| crystal | symmetry | system | functional | remark | result | expt. |
|---|---|---|---|---|---|---|
| monoclinic PdSe3Sn | C2/m | - | rev-vdW-DF2 | - | directionally averaged hole effective mass (harmonic mean) 1.294 m₀ | - |
| triclinic C14H14Cl2HgN2O | P-1 | - | r2SCAN+D3(BJ) | doubtful | directionally averaged hole effective mass (harmonic mean) 2.947 m₀ | - |
| trigonal NbTaZr | P3m1 | - | HSE06 | - | D(E) averaged from about 0.2 eV below to about 0.2 eV above E_F 0.980 states/eV per atom; average v_F 3.948 10⁵ m/s | - |
| monoclinic F4MnZn | C2/c | - | r²SCAN | - | incompressibility 75 GPa | - |
| rock-salt RbF | Fm-3m | - | LDA (VWN) | - | theoretical bandgap energy 5.4 eV | band gap = 10.3 eV (NaCl structure) |
| Nb2VN3 | R32 | +2.4% uniaxial strain along [1-100] | PBEsol | - | theoretical bandgap energy 0.0 eV | - |
| Ti8P2Sb5As | Fmm2 | - | PBEsol | - | formation enthalpy -0.7 eV/atom | - |
| tetragonal LiTa8 | I4/mmm | - | r²SCAN | - | crystal density 15.16 g cm⁻³; average nearest-neighbour interatomic distance 2.834 angstrom; length of lattice vector a 9.654 angstrom; unit-cell edge length c 3.419 angstrom; average distance from the Li site to its 14 nearest neighbors 3.022 angstrom | - |
| La3YLu2O9 | P3m1 | - | HSEsol | - | theoretical minimum vertical band gap 5.402 eV | - |
| trigonal NbSe7TeW3 | P3m1 | - | r2SCAN+D3(BJ) | - | theoretical bandgap energy 0.0 eV | - |
| monoclinic Hg3PbTe4 | Cm | - | HSE06 | doubtful: it includes the strain energy of another functional's geometry | energy per atom referenced to the Amm2 atomic arrangement 0.056 meV atom⁻¹ | - |
| cubic AgCr4MnSe8 | F-43m | -2.4% biaxial strain in the (001) plane | r²SCAN | - | net magnetic moment μ 1.1 μ_B/atom | - |
| hexagonal NiSe3Sr | P63mc | - | OFR2 | - | formation enthalpy -0.9 eV/atom | - |
| rhombohedral AgCo3NbNi | R3m | - | LDA | - | net magnetic moment μ 0.4 μ_B/atom | - |
| tetragonal cesium sodium scandium chloride | P4/mmm | P4/mmm order with 33% unlike pairs | TPSS | - | theoretical bandgap energy 1.8 eV | - |
| rhombohedral CaLa2MnO6 | R-3 | - | r²SCAN | - | formation enthalpy -3.2 eV/atom | - |